Simulation summary

According to ωB97M-V//r2SCAN+rVV10, the reaction MoOF3* + H2 → MoHF3(OH)* on methylated amorphous SiO2 model of SiOCH (2.8 × 10¹⁴ Si-CH3/cm², 1.4 × 10¹⁴ OH/cm²) following chemisorption by O-H* + MoOF4 → O-MoOF3* + HF (1.45 nm² cell) (remark: not checked against measurements; one patch of a glass that a learned potential made; the adsorbed and transition states count from slightly different forms of the surface; the reference surface relaxed to a lower form; the slab may have a lower form) has a ΔE‡ (from the adsorbed state) of 2.33 eV.
According to r2SCAN+rVV10, the reaction GeCl4(g) → GeCl3* + Cl* (dissociative adsorption) at two bonded surface atoms (bare Ge and bare Ge) on otherwise H-saturated Ge(110) (1.36 nm² cell) (remark: this method missed its lab check on barriers) has a transition-state energy relative to the adsorbed state of 0.25 eV, a transition-state energy relative to the separated reactants of -0.13 eV, an activation energy of the reverse reaction of 2.11 eV and a max(E_j − E_i) over all states i and later states j of the reaction path of 0.25 eV.
According to rev-vdW-DF2//r2SCAN+rVV10, the etch step *RuF4 + *F → RuF5(g) (the Ru is an adatom, and takes F from the terrace) on Ru(0001) with 8.9 F/nm² on the terrace (1.01 nm² cell) (remark: not checked against measurements; its electronic state is in doubt) has an activation energy from the initial state of 0.48 eV and a reverse activation energy from the adsorbed products of 0.58 eV.
According to r2SCAN+rVV10, the etch step (*Si)(*SiH)2SiH + H2O(g) + H2O(g) → (*Si)(*SiH)SiH(OH) + *SiH2 + H2O(g) (H2O breaking the Si-Si chain bond, with a second H2O as the proton's relay) on H-covered Si(110) with one adatom bound to each topmost Si (1.25 nm² cell) (remark: this method missed its lab check on barriers; a lower path may exist) has an intrinsic activation barrier (referenced to the adsorbed reactants) of 1.92 eV, a transition-state energy relative to the separated reactants of 1.40 eV and a reverse activation energy relative to the adsorbed products of 1.53 eV.
According to rev-vdW-DF2//r2SCAN+rVV10, the reaction Si(nPr)Cl3 → SiC3H7Cl2* + Cl* (Si(nPr)Cl3 = trichloro(propyl)silane) on clean Cu(111) surface (0.88 nm² cell) (remark: r2SCAN+rVV10 missed its lab check on barriers) has a ΔE‡ (from the adsorbed state) of 1.00 eV and a transition-state energy relative to the separated reactants of 0.44 eV.
At the r2SCAN+rVV10 level, the reaction C5H13O3Si* + H* → C5H14O3Si at a full inhibitor layer of trimethoxy(propyl)silane (bound by Si(nPr)(OMe)3 + H* → SiC5H13O2* + CH4O; 2.5 per nm²) on amorphous HfO2 surface with an OH density of 6.7 nm⁻² (1.19 nm² cell) (remark: this method missed its lab check on layers' densities and losses; a higher saddle may lie on the way; one patch of a glass that a learned potential made) shows an activation energy of 1.17 eV.
According to PBE0-D3(BJ) on r2SCAN+rVV10 geometries, the reaction Si-C + NH3 → Si-NH2 + H-C of one molecule with one Si-C bond in amorphous SiOCN with 11% H (modelled as Si40O40N18C10H14) (at one 1.98 Å bond picked for a low transition state and for a low product, with the attacked Si bonded to 2 O, 1 N and 1 C, and the leaving C to 2 H and 2 Si at angles of 97°, 109° and 140° to the bond) (remark: barely checked against measurements; the glass is a bond-switching model; other bonds change too; probably about 0.2 eV too low, to judge by coupled cluster on molecules; includes the molecule's move from another atom, where it may react more easily) has an energy barrier relative to the most stable pre-reaction complex at the bond of 0.55 eV.
According to RPBE//r2SCAN+rVV10, the etch step (*Ge)2(*GeH)Si(OH) + HBr(g) → (*Ge)2(*GeH)SiBr + H2O(g) (HBr replacing OH) on Si0.5Ge0.5(100) surface with OH on the Si atom and H on the Ge atom of every dimer, on alternating sides of the dimer row (at the Si that starts bonded to O at 1.66, Ge at 2.39, Ge at 2.39 and Ge at 2.46 Å, whose 1.66 Å bond breaks, 1.22 nm² cell) (remark: r2SCAN+rVV10 missed its lab check on barriers; one random arrangement of the alloy) has an intrinsic activation barrier (referenced to the adsorbed reactants) of 0.78 eV, a transition-state energy relative to the separated reactants of 0.69 eV and a reverse activation energy relative to the adsorbed products of 0.91 eV.
According to optB88-vdW//r2SCAN+rVV10, the reaction O-H* + SiMe2(C2H4CF3)(NMe2) → O-SiMe2(C2H4CF3)* + HNMe2 (SiMe2(C2H4CF3)(NMe2) = (dimethylamino)dimethyl(3,3,3-trifluoropropyl)silane) on amorphous Al2O3 surface with an OH density of 7.2 nm⁻² (1.11 nm² cell) (remark: r2SCAN+rVV10 missed its lab check on barriers; a higher saddle may lie on the way; one patch of a glass that a learned potential made; the saddle covers only part of the step; the slab has a lower form) has a ΔE‡ (from the adsorbed state) of 0.78 eV and a transition-state energy relative to the separated reactants of -0.79 eV.
According to r2SCAN+rVV10, the reaction O-H* + HfCl4 → O-HfCl3* + HCl on amorphous Si2N2O functionalized with NH2 at 1.7/nm², OH at 3.4/nm² and NH at 3.4/nm² (1.18 nm² cell) (remark: this method missed its lab check on barriers; includes a surface proton's move; its edge-sharing tetrahedra may be unusually reactive; one patch of a glass that a learned potential made; the saddle may be that of another motion; the slab has a lower form) has a ΔE‡ (from the adsorbed state) of 0.98 eV.
At the rev-vdW-DF2 on r2SCAN+rVV10 geometries level, the reaction Zr-O + NH3 → Zr-NH2 + H-O of one molecule with one Zr-O bond in vitreous ZrO2 (at one 2.02 Å bond picked for a low transition state, with the attacked Zr bonded to 6 O, and the leaving O to 3 Zr at angles of 130° and 132° to the bond) (remark: barely checked against measurements; a learned potential made the glass; other bonds change too; probably about 0.2 eV too low, to judge by coupled cluster on molecules; the search is unsure in glasses with a metal; includes the molecule's move from another atom, where it may react more easily; the attacked bond doesn't fully break) shows an energy barrier relative to the most stable pre-reaction complex at the bond of 0.73 eV.
According to ωB97M-V//r2SCAN+rVV10, the reaction NH3(g) + CH3* → NH2* + CH4(g) (exchange with a surface group; the molecule's H atom bonds to the surface group's C atom, and the rest of the molecule stays on the surface) at a surface Al atom next to N on otherwise bare GaN(10-10) (a neighbouring N bears H, 1.32 nm² cell) (remark: not checked against measurements) has a transition-state energy relative to the adsorbed state of 1.47 eV, a transition-state energy relative to the separated reactants of -0.23 eV and a reverse activation energy from the adsorbed products of 0.90 eV.
At the r2SCAN+rVV10 level, the etch step *TiF2 + *F → TiF3(g) (the Ti is an adatom, and takes F from the terrace) on Ti(0001) with 0.8 F/nm² on the terrace (1.19 nm² cell) (remark: not checked against measurements; r2SCAN+rVV10's magnetism here may be an artefact) shows an activation barrier of 0.63 eV and a backward barrier from an intermediate of 0.12 eV.
According to rev-vdW-DF2//r2SCAN+rVV10, the reaction C3H8(g) → CH(CH3)2* + H* (dissociative adsorption; CH(CH3)2 goes to the Ga adatom and H to the N rest atom) at an adatom and the nearest rest atom (bare Ga and bare N) on clean GaN(000-1)-2×2 with Ga adatoms (1.05 nm² cell) (remark: r2SCAN+rVV10 missed its lab check on barriers) has a transition-state energy relative to the adsorbed state of 1.06 eV, a transition-state energy relative to the separated reactants of 0.68 eV, an activation energy of the reverse reaction of 3.06 eV and a max(E_j − E_i) over all states i and later states j of the reaction path of 1.06 eV.
According to optB88-vdW//r2SCAN+rVV10, the reaction triazole → C2H2N3* + H* (by N-H scission, on the surface's metal atoms; triazole = 1,2,4-triazole) on bare TiN(100) surface (1.16 nm² cell) (remark: r2SCAN+rVV10 missed its lab check on barriers) has a ΔE‡ (from the adsorbed state) of 1.02 eV and a transition-state energy relative to the separated reactants of -0.09 eV.
According to rev-vdW-DF2//r2SCAN+rVV10, the reaction Mo(C6H6)2 → C12H11Mo* + H* (by C-H scission) at a full inhibitor layer of acetic acid (bound by AcOH → C2H3O* + O* + ½ H2; 3.9 per nm²), less one molecule per cell, on bare Mo(110) (1.54 nm² cell) (remark: not checked against measurements; a spectator ligand has slipped on or left its metal; an unconfirmed saddle; the inhibitors move aside, over an unknown barrier) has a ΔE‡ (from the adsorbed state) of 0.13 eV.
At the optB88-vdW//r2SCAN+rVV10 level, the reaction Si-H* + MoO2Cl2 → Si-Cl* + MoHO2Cl on 4H-SiC(0001):H (one Si–H bond per topmost Si) (0.98 nm² cell) (remark: r2SCAN+rVV10 missed its lab check on barriers; on the hexagonally stacked one of this polytype's two terraces) shows a ΔE‡ (from the adsorbed state) of 1.62 eV and a transition-state energy relative to the separated reactants of 1.23 eV.
At the r2SCAN+rVV10 level, the ligand transfer F* + SiCl2(CH3)2 → Cl* + SiFCl(CH3)2, which hands Cl to a top Zn atom (originally bonded to 5 F) on ZnF2(110) surface (1.65 nm² cell) (remark: this method missed its lab check on barriers) shows a ΔE‡ relative to the adsorbed state of 0.89 eV, a transition-state energy relative to the separated reactants of -0.26 eV, a reverse activation energy from the adsorbed products of 0.79 eV and a largest cumulative energy rise from any state to a later one on the reaction and desorption pathway of 0.89 eV.
At the rev-vdW-DF2//r2SCAN+rVV10 level, the ligand transfer F* + AlCl(CH3)2 → CH3* + AlFCl(CH3), which hands CH3 to a top Al atom (originally bonded to 5 F) on amorphous form of AlF3 (1.39 nm² cell) (remark: r2SCAN+rVV10 missed its lab check on barriers; a higher saddle may lie on the way; one site of one small amorphous model; the barrier may be largely the molecule's release from another site) shows a ΔE‡ relative to the adsorbed state of 1.25 eV, a transition-state energy relative to the separated reactants of -0.59 eV, a reverse activation energy from the adsorbed products of 1.06 eV and a largest cumulative energy rise from any state to a later one on the reaction and desorption pathway of 1.72 eV.
At the RPBE//r2SCAN+rVV10 level, the reaction SiMe3* → SiMe2* + Me* (further dissociation; following SiMe3(NMe2) → SiMe3* + NMe2*; the grafted Si is bonded to one Ir of the surface) on Ir(111) clean surface (1.02 nm² cell) (remark: not checked against measurements) shows an activation energy from the start of the reaction path of 0.64 eV and an activation energy of the reverse reaction of 0.20 eV.
According to HSE06-D3(BJ)//r2SCAN+rVV10, the reaction H2 → H* + H* on amorphous MoO3 with an OH density of 4.1 nm⁻², as a model of native Mo oxide (1.46 nm² cell) (remark: r2SCAN+rVV10 missed its lab check on barriers; one patch of a glass that a learned potential made) has a ΔE‡ (from the adsorbed state) of 1.62 eV and a transition-state energy relative to the separated reactants of 1.46 eV.
According to r2SCAN+rVV10, the reaction O-H* + Ru(C6H6)(chd) → O-Ru(C6H6)(chd·H)* (Ru(C6H6)(chd) = (benzene)(1,3-cyclohexadiene)ruthenium) on a-WO3 surface (4.1 OH nm⁻²) representing the native oxide of tungsten (1.46 nm² cell) (remark: this method missed its lab check on barriers; a lower path may exist; one patch of a glass that a learned potential made; the saddle may be that of another motion) has a ΔE‡ (from the adsorbed state) of 0.33 eV and a transition-state energy relative to the separated reactants of -0.66 eV.
At the rev-vdW-DF2//r2SCAN+rVV10 level, the etch step Br2(g) → Br (on 1 O) + Br (on 1 Ti) (Br2 breaking its Br-Br bond) on bare rutile TiO2(110) (1.15 nm² cell) (remark: not checked against measurements; sensitive to the slab's thickness) shows a ΔE‡ relative to the adsorbed state of 0.89 eV, a transition-state energy relative to the separated reactants of 0.33 eV, an activation energy of the reverse reaction of 0.56 eV and a largest cumulative energy rise between any state and a later one on the reaction pathway of 0.89 eV.
According to RPBE//r2SCAN+rVV10, the reaction Cl* + H* → HCl(g) (recombinative desorption) at neighbouring atoms of two dimers in one row (Si-Cl and Sn-H) on otherwise H-covered Si(001)-2×1 (2.36 nm² cell) (remark: r2SCAN+rVV10 missed its lab check on barriers; the saddle may be that of another motion) has an activation barrier of 1.92 eV, a reverse activation energy from the adsorbed products of 0.02 eV and a max(E_j − E_i) over all states i and later states j of the reaction path, including the desorbed state of 1.92 eV.
At the HSE06-D3(BJ)//r2SCAN+rVV10 level, the etch step PF3(g) → F (on 3 Sr and 1 Ti) + PF2 (on 1 O and 2 Sr) (PF3 breaking its P-F bond) on SrTiO3(001) (tetragonal phase, SrO termination, no adsorbates) (1.21 nm² cell) (remark: not checked against measurements; the path starts from an adduct; the saddle covers only a later part of the step; the saddle may be that of another motion) shows an activation energy from the initial state of 0.04 eV, a transition-state energy relative to the separated reactants of -2.84 eV and a largest cumulative energy rise between any state and a later one on the reaction pathway of 0.04 eV.
At the HSE06-D3(BJ)//r2SCAN+rVV10 with a ωB97M-V cluster correction level, the etch step (*N)2(*NH)SnF + HF(g) + H2O(g) → (*N)2SnF2···*NH2 + H2O(g) (HF adding across the Sn-N back bond (to *NH), with H2O as the proton's relay; Sn in place of the reacting Si atom) on (0001) face of beta-Si3N4 carrying 6.0 NH2 and 6.0 NH groups per square nanometer (1.50 nm² cell) (remark: r2SCAN+rVV10 missed its lab check on barriers; a lower path may exist) shows an intrinsic activation barrier (referenced to the adsorbed reactants) of 1.15 eV, a transition-state energy relative to the separated reactants of -0.07 eV and a reverse activation energy relative to the adsorbed products of 1.50 eV.
According to rev-vdW-DF2//r2SCAN+rVV10, the reaction MoO2Br2 → MoO2Br* + Br* (with one of the surface's OH pulled off it and onto the Mo) on Cu native-oxide surrogate, Cu2O(100) with 5.6 bridging OH per square nanometer (1.43 nm² cell) (remark: r2SCAN+rVV10 missed its lab check on barriers; an electron probably moves on adsorption; its electronic state is in doubt) has a ΔE‡ (from the adsorbed state) of 0.34 eV.
At the r2SCAN+rVV10 level, the ligand transfer F* + Hhfac → hfac* + HF, which hands hfac to a top Hf atom (originally bonded to 6 F) on amorphous HfF4 (1.39 nm² cell) (remark: this method missed its lab check on barriers; a lower path may exist; one site of one small amorphous model; the saddle may be that of another motion) shows a ΔE‡ relative to the adsorbed state of 1.54 eV, a transition-state energy relative to the separated reactants of 0.01 eV and a reverse activation energy from the adsorbed products of 0.02 eV.